First-principles data

| compound | case | functional | distance from the sheet's mid-plane [Å] | lateral distance from the defect's centre [Å] | Bader charge of Ne [e] | shortest distance from the guest Ne to the sheet's Mo [Å] | widening of the opening (mean in-plane move of the nearest atoms away from the guest) [Å] | largest displacement of an atom of the sheet [Å] |
|---|---|---|---|---|---|---|---|---|
| one Ne atom on free-standing monolayer 1H-MoS2 with a vacancy of one Mo and all its six S neighbours | transition-state structure for through-plane transport | r²SCAN+rVV10 | 0.00 | 0.05 | -0.11 | 3.11 | 0.04 | 0.04 |